Simulation summary

[DFT (r2SCAN)] wurtzite AlN (P63mc), interstitial Si, charge +2: radial distance R of the 3 nearest N atoms from Si = 1.79 angstrom, radial distance R of the 3 nearest Al atoms from Si = 2.39 angstrom, 4th to 6th shortest Si–Al interatomic distance = 2.42 angstrom